Calculations on a threefold-coordinated Ge with two Si and one Ge neighbours and an unpaired dangling bond, near SiO2 on relaxed Si0.5Ge0.5(001) (1.4 Å into the Si0.5Ge0.5 from interface 1, total charge +1, reaction: Ge-H + H on an anion → bare Ge + H2) with r²SCAN (remark: one path at one site in one model; the reactants have a lower arrangement; the same calculation in HSE06 missed its lab check) yield an E(initial) − E(neutral DB) − E(H2, gas) − E(hole at Si0.5Ge0.5 VBM) of 0.68 eV.